formula & space group & system & functional & remark & result \\
\hline
the reaction N2H4* → NH2NH* + H* on Mo(321) precovered with 1.8 acac per nm² & - & 1.67 nm² cell, acac: acetylacetonate & rev-vdW-DF2 & the layer has a lower arrangement that the search missed & N-H distance in the transition state (breaking bond) 1.32 Å; magnitude of the transition state's imaginary frequency (rigid slab) 1171 cm-1; net Bader charge on the adsorbate in the transition state -0.35 e; zero-point correction to the forward barrier -0.19 eV \\
wurtzite ZnO with Cd on 8.33% of the cation sites & - & (0001) film at 0% biaxial strain, one quasi-random Zn44Cd4O48 cell & DFT-LDA & not checked against measurements & static permittivity perpendicular to c (at fixed strain) 9.91; static permittivity along c (at fixed strain) 10.62 \\
third transition state of the In-Sb cleavage reaction in the aqueous etching of InSb by HBr (modeled with the In(OH)2(H2O)-SbH2 cluster) & - & 3 further explicit waters, etchant at 1 mol/L, its parts already together, a path on which the metal first binds the new group; at this point: In-Sb breaks & B3LYP-D4/C-PCM & - & In-Sb distance (bond to the leaving group) 3.427 Å; magnitude of the imaginary frequency 34 cm-1 \\
gaseous NiHI & - & name: hydridoiodonickel & G0W0@ωB97X-D3(BJ)//ωB97X-D3(BJ) & not checked against measurements & binding energy of occupied level 7 (counted from the highest, with levels of like energy grouped) 12.0 eV; binding energy of occupied level 8 (counted from the highest, with levels of like energy grouped) 12.8 eV; binding energy of occupied level 9 (counted from the highest, with levels of like energy grouped) 13.2 eV; binding energy of occupied level 10 (counted from the highest, with levels of like energy grouped) 14.1 eV; binding energy of occupied level 11 (counted from the highest, with levels of like energy grouped) 14.4 eV; binding energy of occupied level 12 (counted from the highest, with levels of like energy grouped) 15.2 eV \\
AlEt3 adsorbed on bare hexagonal La2O3(0001) & - & coverage 0.83 per nm², intact & r2SCAN+rVV10 & not checked against measurements; counts from the monomer, though the vapour can be largely dimers & adsorption energy (negative if bound) -2.53 eV \\
clean monoclinic HfO2(-111) slab & - & N atom (bonded to 2 C and Ta, and to Hf of the surface; one of 2 alike) of intact adsorbed Ta(NMe2)5, surface coverage 0.76 nm⁻² & PBEsol ΔSCF on r2SCAN+rVV10 geometries & its lab check passed, but had no case like this; partly dissociated, with a bond stretched by over 18% & core-level N 1s binding energy (from the vacuum level of the adsorbate-free surface, calibrated to one measured line) 402.98 eV \\
N on O's site near the interface of SiO2 on the polar faces of GaN & - & 1.2 Å into the amorphous SiO2 from interface 2, the N face, (000-1), of GaN against SiO2, at a site bonded to 2 Si & HSE & one site in one model; a metastable level; this method missed its lab check & vertical level above valence band of GaN (charge 0 to -1) 2.48 eV; relaxation energy after the vertical transition (charge 0 to -1) 0.76 eV; vertical level above valence band of GaN (charge -1 to 0) 0.99 eV; relaxation energy after the vertical transition (charge -1 to 0) 0.72 eV; mass-weighted displacement ΔQ between the charge states (0/-1) 2.0 amu^½ Å \\
bare cubic TaN(100), distorted & - & reaction H2 → H* + H* (dissociative adsorption), 1.54 nm² cell & rev-vdW-DF2//r2SCAN+rVV10 & not checked against measurements; its electronic state is in doubt; other bonds change too; the ideal slab's distortion is peculiar to this cell & adsorption energy before reaction (negative if bound) -0.10 eV; reaction energy (from the separated reactants to the product) -0.91 eV \\
release of N,N'-dimethylacetamidinate from adsorbed Al(Me-amd)(CH3)2 as Me-amd*, leaving Al(CH3)2*, on Al/Ru-terminated RuAl(110) & - & Me-amd: N,N'-dimethylacetamidinate & optB88-vdW//rev-vdW-DF2 & the same calculation in rev-vdW-DF2 missed its lab check; further bonds break past the saddle & activation barrier from the adsorbed reactant 0.13 eV; energy of the transition state relative to the gas-phase reactant -1.92 eV \\
Mo2C & Pbcn & F migration by the interstitial mechanism & PBEsol on rescaled r2SCAN geometries & not checked against measurements & migration barrier for diffusion in three dimensions (without zero-point energy) 1.93 eV; migration barrier for diffusion in three dimensions (with zero-point energy from r2SCAN) 1.95 eV \\
aqueous reaction HOOCCOOH + Mo(O)2(OH)(OMo(O)2(OH)) → Mo(O)2(OH)(OC(O)(C(O)(OH))) + Mo(O)2(OH)2 & - & non-ionized species at 1 mol·L⁻¹ in pure water, solvent not modeled explicitly & ωB97M-V/C-PCM//B3LYP-D4 & checked against only a few measurements & Gibbs energy of reaction at 25 °C 30.1 kJ/mol \\
a bilayer of GaSe-type GaInS2 (S-Ga-In-S from the bottom) on HfSe2 in AbC BaaB stacking & - & sites lettered from the bottom, anions in capitals, strained to a common lattice & rev-vdW-DF2 with spin-orbit coupling & not checked against measurements & valence band maximum relative to the vacuum above (at Γ) -5.872 eV; share of the valence band maximum on layer 1 from the bottom 100 %; share of the valence band maximum on layer 2 from the bottom 0.00 %; conduction band minimum relative to the vacuum above (at M) -5.575 eV; share of the conduction band minimum on layer 1 from the bottom 99 %; share of the conduction band minimum on layer 2 from the bottom 1 % \\
α-phase PdCl2(110) & - & reaction Pd(OCH3)* + Cl* + CH3OH(g) → Pd(OCH3)2* + HCl(g) at a top Pd atom (originally bonded to 4 Cl), surface unit cell of 1.55 nm² & rev-vdW-DF2//r2SCAN+rVV10 & not checked against measurements & reaction energy of the ligand's uptake 0.70 eV \\
T-phase (P42/nmc) HfO2 (101) film with 6 layers of metal ions and vacuum on both sides & - & indexed on a 3.6 × 3.6 × 5.2 Å cell, with 2 H2O taken up on each face, doped with 1 Si for Hf per 45 Å² cell, dopants in the outermost cation layer at the face with the lower vacuum level before doping & r2SCAN on r2SCAN+rVV10 geometries & not checked against measurements; includes the doped film's leaving its phase; sensitive to the arrangement of H & change on doping in the vacuum-level step (face with the higher vacuum level before doping minus face with the lower vacuum level before doping) 1.65 eV \\
C* on Ru(0001) with 3.9 pre-adsorbed C* per nm² & - & 1.02 nm² surface supercell & r2SCAN+rVV10//rev-vdW-DF2 & the same calculation in rev-vdW-DF2 missed its lab check on clean surfaces; the layer rearranges into a higher form than its reference, and a lower one may exist; the search may have missed a lower arrangement of the layer & formation energy (against CH4(g) and H2(g)) 2.08 eV; change in adsorption energy from the clean surface (positive if weaker) 0.94 eV \\
the reaction Ti(C6H6)2(g) + 2 SiH3N(CH3)2(g) → TiSi2(s) + C6H6(g) + 2 CH3NCH2(g) + 3 C2H2(g) + 4 H2(g) & - & - & rev-vdW-DF2 & this method missed its lab check, putting depositions too far uphill & electronic reaction energy 8.16 eV; reaction free energy with each gas at 1 bar (200 °C) 2.77 eV; reaction free energy with each gas at 1 bar (300 °C) 1.80 eV; reaction free energy with each gas at 1 bar (400 °C) 0.81 eV \\
cubic scandia & Ia-3 & chlorine at an interstitial site (Cl_{i}), in the most stable geometry along its diffusion pathway & r²SCAN & a rival form or path lies close; not checked against measurements & lowest principal value of the elastic dipole (positive if it expands the crystal) (charge +1, Fermi level at the valence band top) 13.9 eV; middle principal value of the elastic dipole (positive if it expands the crystal) (charge +1, Fermi level at the valence band top) 21.4 eV; highest principal value of the elastic dipole (positive if it expands the crystal) (charge +1, Fermi level at the valence band top) 31.7 eV \\
SiH(NMe2)3 adsorbed on fluorinated rutile SnO2(110), with 4.7 terminal F and 4.7 bridging F per nm² & - & coverage 0.78 per nm², reacted: its Si on 1 F, rearranged, and in the adsorbate 1 Si-H bond opened and 1 N-H bond formed & RPBE-D3//r2SCAN+rVV10 & not checked against measurements; electrons probably enter the slab's conduction band, so it's sensitive to the cell and method; depends on the slab's thickness; other products may be lower & reactive adsorption energy from the gas (negative if exothermic) -3.70 eV \\
CuCl (110) & - & reaction Cu* + dmpe(g) → Cu(dmpe)* (dmpe = 1,2-bis(dimethylphosphino)ethane) at a top Cu atom (originally bonded to 3 Cl), surface unit cell of 1.60 nm² & HSE06-D3(BJ)//r2SCAN+rVV10 & not checked against measurements; the whole slab distorted, so it may not be the real surface & reaction energy of the ligand's uptake -2.91 eV \\
amorphous SiO2 surface model (OH coverage = 4.1 nm⁻²) & - & band of the symmetric Si-C stretch of CH3 bonded to Si (mixed with the symmetric Si-O stretch of O bonded to two Si; motion of the slab's own bonds; one mode per cell) at the reacting site after the step O-H* + SiMe3(OEt) → O-SiMe3* + EtOH, 1.5 nm² supercell & r2SCAN+rVV10 & such values missed their lab check in r2SCAN+rVV10; one small patch, and a learned potential made the glass; the product may have lower forms; less sure, as it couples to atoms that were held & harmonic wavenumber 599 cm-1; harmonic wavenumber with D in place of H 547 cm-1 \\
gas-phase dissociation Ge(OH)(iPr-amd)⁻ (rearranged) → Ge(OH)⁻ + iPr-amd & - & iPr-amd: N,N'-diisopropylacetamidinato & ωB97M-V//ωB97X-D3(BJ) & not checked against measurements; the ion is at best metastable; a dipole-bound anion wouldn't show in this basis & dissociation energy at 0 K 3.14 eV \\
SiF3* → SiF2* + F* on the Mo/Si-terminated (110) surface of tetragonal MoSi2 & - & - & harmonic transition-state theory on optB88-vdW//rev-vdW-DF2 & the same calculation in rev-vdW-DF2 missed its lab check on barriers & log10 of the forward rate constant in s⁻¹ (200 °C) 5.2; log10 of the forward rate constant in s⁻¹ (300 °C) 6.6; log10 of the forward rate constant in s⁻¹ (400 °C) 7.5; log10 of the backward rate constant in s⁻¹ (300 °C, per site at unit coverages) 11.7 \\
CaF2 & Fm-3m & La on Ca's site next to interstitial F, charge 0, atom: F with 3 Ca at 2.38 to 2.42 Å and 1 La at 2.46 Å, 2.5 Å from the defect & r²SCAN & - & Bader charge of F (ground state) -0.84 e; change in the Bader charge of F (from the perfect crystal) 0.01 e \\
SiO2/Si(110) & - & O atom (bonded to 2 Si at 1.60 to 1.68 Å with an angle of 124°; 3.2 Å from the defect's centre; 4.3 Å into the amorphous SiO2 from the interface) at a Si dangling bond (backed by two O and one Si) with added O (charge -1; 1.8 Å into the amorphous SiO2 from the interface) in a stack & r2SCAN ΔSCF on HSE06 geometries & atoms' shifts narrowly missed their lab check; one small model of the interface & core-level O 1s binding-energy shift (relative to the mean line inside the amorphous SiO2 without the defect) -1.47 eV \\